First-principles data

At the HISS level, interstitial O near the interface of Al2O3 on 4H-SiC(0001) (0.4 Å into the amorphous Al2O3 from interface 2, the C face, (000-1), of 4H-SiC against Al2O3, bonded to 1 C + 2 Si at charge +2, bonded to 1 Al + 1 C at charge -2) (remark: one site in one model; its depth differs with its charge; the same calculation in HSE06 missed its lab check) shows a U_eff (q = +1) of -1.54 eV. According to r2SCAN+rVV10 on r2SCAN geometries, interstitial Ni in amorphous Hf2Si2O5N2 (lowest-energy site per supercell, averaged over supercells) (remark: not checked against measurements; a learned potential made the glass) has an ε(+2/+1) − E_v of 1.59 eV, an ε(+1/0) − E_v of 1.71 eV and an ε(0/-1) − E_v of 2.92 eV. According to harmonic transition-state theory on r2SCAN+rVV10//rev-vdW-DF2, the surface reaction SiH4* + I* ⟶ SiH3* + HI* over Si-terminated NbSi2(10-12) with 5.2 nm⁻² of preadsorbed I (lateral cell area: 1.53 nm²) (remark: the same calculation in rev-vdW-DF2 missed its lab check on clean surfaces' barriers; the layer rearranges into a higher form than its reference, and a lower one may exist; the barrier may be too high, as the path starts above the reactants' lowest state) has a log₁₀(k_1/s⁻¹), forward step, per site with θ = 1 for each adsorbed reactant, T = 200 °C of -13.1, a log₁₀(k_1/s⁻¹), forward step, per site with θ = 1 for each adsorbed reactant, T = 300 °C of -8.6 and a log₁₀(k_1/s⁻¹), forward step, per site with θ = 1 for each adsorbed reactant, T = 400 °C of -5.4. At the rev-vdW-DF2 level, an ordered monolayer of the sulfonic acid C4H10O3S (R-SO3H → RSO3* + H*, R = butyl, H* on a surface anion) on pristine (0001) surface of hexagonal La2O3 (3.74 × 10¹⁴ molecules/cm², 2 per cell) (remark: this kind of calculation missed its lab check; such tilts were far too large; includes a rearrangement of the surface) shows a mean tilt angle θ of the tails relative to the surface normal of 28.5 °. At the harmonic transition-state theory on r2SCAN+rVV10//rev-vdW-DF2 level, acetylacetonate ligand loss from AlH(acac)* on Al-terminated Ni2Al3(10-11), leaving AlH* and acac* on the surface (acac: acetylacetonate) (remark: the same calculation in rev-vdW-DF2 missed its lab check on barriers) shows a log10(k_f/s⁻¹) at 200 °C of 1.5, a log10(k_f/s⁻¹) at 300 °C of 3.6, a log10(k_f/s⁻¹) at 400 °C of 5.1 and a log10 of the reverse reaction rate per site in s⁻¹ at unit coverages and 300 °C of 3.7. At the r2SCAN+rVV10 level, the band of the rock of CH3 bonded to C (mixed with the C-C stretch of CH3 bonded to C; the 3rd highest in wavenumber of 4 such; 2 modes per cell) at the reacting site before the step O-AlMe(OiPr)* + H2O → O-Al(OH)(OiPr)* + CH4 (earlier: AlMe2(OiPr) monomer binds at O-H and loses Me as CH4) on OH-terminated amorphous InGaZnO4 (6.9 OH nm⁻²) (A_cell = 1.2 nm²) (remark: one small patch, and a learned potential made the glass) shows a weight of the assigned motion in the band of 71 %. At the RPBE//r2SCAN+rVV10 level, the ligand transfer F* + Zn(C2H5)2 → C2H5* + ZnF(C2H5), which hands C2H5 to a top Al atom (originally bonded to 4 F and 2 O) on non-crystalline AlOF (A = 1.39 nm² per surface cell) (remark: not checked against measurements; one site of one small amorphous model; the starting site has a lower form) shows an E_ads of the reactant prior to reaction (more negative = stronger binding) of 0.57 eV, a reaction energy from the separated reactants to the adsorbed products, before desorption of 1.62 eV and a reaction energy ΔE = E(separated products) − E(separated reactants), lowest-energy surface structure found of 1.45 eV. At the harmonic transition-state theory on r2SCAN+rVV10//rev-vdW-DF2 level, the reaction cyclo[C(CH2CH3)CH2CH2CH2CH]* → cyclo[C(CH2CH3)CH2CH2CHCH]* + H* on Rh(100) (remark: the same calculation in rev-vdW-DF2 missed its lab check on barriers) shows a log10(k_f/s⁻¹) at 200 °C of 11.2, a log10(k_f/s⁻¹) at 300 °C of 11.6, a log10(k_f/s⁻¹) at 400 °C of 11.8, a log10 of the reverse reaction rate per site in s⁻¹ at unit coverages and 300 °C of 6.2 and a log10 of the reactive sticking coefficient at 300 °C of 0.0. At the r2SCAN level, an O atom (bonded to 1 Ga and 2 Zn; 3.03 Å from the defect) at an O vacancy with one H 4.2 Å away (charge -1; as H on metal; the missing O was bonded to 1 Ga and 3 Zn; the metals nearest to the vacant site are Zn at 1.4 Å, Zn at 1.4 Å, Zn at 1.6 Å, Zn at 3.4 Å and Zn at 3.4 Å) in amorphous In-Ga-Zn oxide (In:Ga:Zn = 1:3:6) (remark: not checked against measurements; a learned potential made the glass; metals trap two of the electrons, and in HSE06 such forms are almost never as stable as charge +1; without the cell's charged background, about 0.2 eV higher per unit of positive charge; with the core hole its sign may differ) shows an initial-state O 1s binding energy relative to the average for oxygen in the defect-free film of -0.49 eV and an O 1s binding energy shift without final-state effects, relative to the same atom in the absence of the defect of -0.17 eV. According to DD-r2SCAN, C incorporated on the O sublattice neighboring Mg incorporated on the Si sublattice in quartz (SiO2) in P3221 (lowest-energy configuration for each charge state) (remark: the spin is unsure; not checked against measurements) has a relaxation volume of the defect with charge 0 of -5.4 Å3. According to r2SCAN+rVV10, Y-doped zinc-blende ZnO (4.17% of cation sites) with 2.08% compensating cation vacancies (0 GPa, Zn45Y2O48 quasirandom supercell, single configuration) has an effective coordination number (ECN) of Zn of 4.0, a mean bond length at Zn sites of 1.966 Å, an effective coordination number (ECN) of Y of 4.4, a mean bond length at Y sites of 2.207 Å, an effective coordination number (ECN) of O of 3.9 and a mean bond length at O sites of 1.971 Å. At the B3LYP-D4/C-PCM level, the aqueous cleavage of the Si-H bond of Si(CH3)3-H (a cluster model of hydrogen-rich SiC or SiCO) by F⁻ (3 added explicit waters, c(etchant) = 1 mol/L, along the associative path) (remark: this method missed its lab check) shows a Gibbs free energy increase at 25 °C between the two points that define the ωB97M-V barrier of 129.2 kJ/mol. According to r2SCAN with HSE06 band edges + a polaron self-interaction correction, Zn incorporated on the Hf sublattice in HfZrO4 in P-1 (chemically ordered alloy, growth conditions giving the lowest formation energy, Δμ(Zn) = -2.18 eV, Δμ(Hf) = -9.21 eV with respect to elemental Zn and Hf) (remark: not checked against measurements) has a formation energy at the VBM for charge state -1 of 4.88 eV. According to r2SCAN, Ru in Fm-3m (under uniaxial compression along [110], all other stress components relaxed) has a min. phonon freq. (4% compressive strain, small-supercell q-points, excl. Γ acoustic modes, imaginary if < 0) of 2.91 THz and a min. phonon freq. (6% compressive strain, small-supercell q-points, excl. Γ acoustic modes, imaginary if < 0) of 1.99 THz. At the r2SCAN level, an O atom (bonded to 2 In and 2 Zn; 3.85 Å from the defect) at interstitial H (charge -1; as H on metal; nearest metals Zn at 1.8 Å, In at 1.9 Å, In at 2.3 Å, Zn at 2.8 Å and Zn at 3.2 Å) in a-InZnO (In:Zn = 1:2) (remark: such values missed their lab check; a learned potential made the glass; usually not the lowest form at this charge; includes a lasting rearrangement of the glass) shows a ¹⁷O quadrupole coupling constant (C_Q) of -2.53 MHz and an asymmetry parameter of the nuclear quadrupole interaction of 0.26. At the r2SCAN with half a core hole level, an O atom (neighbours Zn at 2.01 Å (which has 4 O), In at 2.03 Å (4 O), In at 2.17 Å (6 O), In at 2.23 Å (6 O); 3.92 Å from the defect) at an O vacancy (charge +2; the missing O was bonded to 3 In and 1 Zn; nearest metals In at 2.3 Å, Zn at 2.4 Å, In at 2.7 Å, In at 2.8 Å and In at 3.0 Å) in a-InZnO (In:Zn = 2:1) (remark: such values missed their lab check; a learned potential made the glass; includes a lasting rearrangement of the glass) shows a change in oxygen K-edge X-ray absorption onset energy from that of the same atom without the defect of 0.08 eV and an O K-edge NEXAFS centroid shift referenced to the same atom without the defect of 0.08 eV. At the ωB97X-D3(BJ) level, gaseous Sc(OEt)3⁻ (doublet, anion of: triethoxoscandium) shows a ZPE correction of 5.682 eV. At the r2SCAN level, Ta incorporated on the Hf sublattice neighboring a H interstitial defect in monoclinic HfO2 in P21/c (total magnetization (μB): 1 for q = +1, 0 for q = 0, metastable minimum for q = +1) (remark: one charge is never the lowest (negative U); one vibration describes it poorly; such values missed their lab check) shows a HR factor, q = +1, starting at the q = 0 geometry of 21, a ħΩ (charge +1, +1/0 configuration coordinate) of 88 meV and a ħΩ (charge 0, +1/0 configuration coordinate) of 65 meV. According to PBEsol on r2SCAN+rVV10 geometries, a ferroelectric Pca2_1 ZrO2(001) film sandwiched between Pt(111) electrodes under short-circuit conditions (single-domain film of 8 cation layers, sharp interfaces, fcc Pt electrodes strained to the film lattice, P relative to cubic fluorite) (remark: the same calculation in r2SCAN+rVV10 missed its lab check; the electrode is strained by up to 5.3%; an electrode reconstructed; includes any change in the interface's bonding) has an electron barrier change ΔΦ_n upon polarization switching (away from the electrode minus toward it) of -0.41 eV. At the r2SCAN+rVV10//rev-vdW-DF2 level, the reaction Zr(CH3O)(CH3)* → Zr(CH3)* + CH3O* on Si-terminated ZrSi2(021) (axes c < a < b) (remark: the same calculation in rev-vdW-DF2 missed its lab check; the barrier may be too low, as DFT didn't follow the whole path) shows an energy barrier for the surface reaction from the adsorbed initial state of 0.97 eV. According to PBEsol ΔSCF on r2SCAN+rVV10 geometries, a surface Zr atom (bonded to 6 O, and to Cl of the adsorbate; 1.5 Å below the adsorbate-free surface's top heavy atom; one of 2 alike) beside intact adsorbed AlCl3 on hydroxylated monoclinic ZrO2(-111), with 4.5 bridging OH per nm² (coverage 0.75 per nm²) (remark: its lab check passed, but had no case like this; its calibration, in a metal, may not carry over; a bond of the surface opens; less sure for a transition metal in a compound) has a BE(Zr 3d5/2) relative to E_vac of the surface prior to adsorption (single-line experimental calibration) of 185.83 eV. At the rev-vdW-DF2//r2SCAN+rVV10 level, the reaction H2O(g) → O(surface) + H2(g) on Ge(100)-(2×1):H (one H per dimer atom) with 6.3 O per nm² adsorbed (A = 1.28 nm² per surface cell) (remark: r2SCAN+rVV10 missed its lab check on metals; a rebuilt layer, which a real surface needn't reach) shows an average reaction energy from zero to this coverage of -0.19 eV. According to rev-vdW-DF2, the reaction Pt(PF3)* → Pt* + PF3* on Si-terminated PtSi(011) (axes b < a < c) precovered with 10.1 Si per nm² (lateral cell area: 1.58 nm²) (remark: this method missed its lab check on clean surfaces' barriers; the saddle has no imaginary mode on a rigid slab) has an energy barrier for the surface reaction from the adsorbed initial state of 1.39 eV. At the rev-vdW-DF2 level, one Mg dopant atom occupying a lattice site in the surface plane of FM Ni(100) shows a vertical position of Mg above the clean surface's outermost atoms of 0.52 Å, a deviation of the magnesium atom from the regular lattice position of 0.52 Å, a distance between Mg and the closest Ni atom of 2.58 Å, a Bader charge of the magnesium atom of 1.37 e, a change in the total magnetic moment of the slab of -1.6 Bohr magnetons and a maximum host-atom displacement Δr_max of 0.06 Å. According to rev-vdW-DF2, the P monomer on monolayer WS2 (remark: the same calculation in r2SCAN+rVV10 missed its lab check on barriers; the search for paths was incomplete; a saddle lies slightly off the traced path; assumes that the spin changes freely along the path) has an E_d (hopping, easiest direction) of 0.508 eV. According to harmonic transition-state theory on optB88-vdW//rev-vdW-DF2, the surface step SiCl4* → SiCl3* + Cl* on the Ni termination of δ-Ni2Si(100) (cell axes b < a < c) covered beforehand with 2.9 PF3 per nm² (lateral cell area: 1.05 nm²) (remark: the same calculation in rev-vdW-DF2 missed its lab check on clean surfaces' barriers; the layer rearranges into a higher form than its reference, and a lower one may exist; the saddle is mainly another motion than the bond's breaking) has a log10(k_f/s⁻¹) at 200 °C of 6.4, a log10(k_f/s⁻¹) at 300 °C of 7.4, a log10(k_f/s⁻¹) at 400 °C of 8.1 and a log10 of the reverse reaction rate per site in s⁻¹ at unit coverages and 300 °C of -1.9. At the ωB97M-V/SMD//B3LYP-D4 level, silicon–carbon bond cleavage by HF under aqueous conditions for SiC or SiCO modeled as the cluster SiF3-C(SiH3)3 (3 added explicit waters, c(etchant) = 1 mol/L, along the associative path) (remark: this method missed its lab check; the change with temperature is unreliable) shows a ΔG‡ at 80 °C (maximum rise in G from the reactants or any prior minimum) of 139.2 kJ/mol and a log10(k_Eyring/s⁻¹) per bond at 80 °C with 1 mol/L etchant of -7.7. According to r2SCAN, tetragonal (P42/nmc) HfO2 with Al on 12.5% of the cation sites and Mo on 6.25% of the cation sites (stress-free, one quasi-random Hf26Al4Mo2O64 cell) (remark: the same calculation in r2SCAN+rVV10 missed its lab check; the tetragonal cell is distorted, and is tetragonal only on average) has an energy difference from the polar Pca2_1 phase, E − E(Pca2_1) of -36.8 meV per formula unit. According to r2SCAN, a V_N–O pair near the Si3N4/GaN heterointerface on the polar faces (6.0 Å into the GaN from its (000-1) nitrogen-face interface with Si3N4 (interface 2)) (remark: one site in one model; not checked against measurements) has a passivation reaction energy relative to O2 molecules, with the Fermi level at GaN midgap (negative if exothermic) of -5.35 eV and a passivation reaction energy (negative if exothermic) from H2O, releasing H2 (Fermi level at mid-gap of GaN) of -2.86 eV. According to r2SCAN, an O atom (neighbours Ga at 1.93 Å (which has 4 O), In at 2.11 Å (5 O), In at 2.23 Å (5 O), In at 2.31 Å (6 O); 2.26 Å from the defect) at an O vacancy holding one H (charge +1; as H on metal; the missing O was bonded to 4 In; nearest metals In at 2.1 Å, In at 2.1 Å, In at 2.4 Å, In at 2.5 Å and Ga at 3.4 Å) in amorphous In-Ga oxide (In:Ga = 2:1) (remark: such values missed their lab check; a learned potential made the glass) has a ¹⁷O quadrupole coupling constant (C_Q) of 2.73 MHz and an asymmetry parameter of the nuclear quadrupole interaction of 0.51. At the LDA level, perovskite CaTiO3 with 1 In substituting for Ti and 1 H interstitial per 8 formula units (lowest-energy config. found, stress = 0, SG P1, pseudocubic a ≤ b ≤ c, single domain, 0 K, const. strain) (remark: the same calculation in r2SCAN+rVV10 missed its lab check; the cell is polar, so this may be a frozen ferroelectric's response; r2SCAN+rVV10 overestimates undoped CaTiO3's permittivity) shows an isotropic average of the static dielectric tensor of 103, a static relative permittivity along the a axis of 68.8, a static dielectric constant along b of 146 and a static ε_r along c of 93.1. At the r2SCAN level, O vacancy with 2 added H atoms near the amorphous SiO2/amorphous InGaZnO4 interface (distance from interface 2 into the amorphous InGaZnO4: 3.1 Å) (remark: one site in one model; the glass itself may hold the carrier; the passivant doesn't stay bonded at the defect; an unsure charge correction; the same calculation in HSE06 missed its lab check) shows a (+4/+2) charge transition level above the a-InGaZnO4 VBM of 1.40 eV.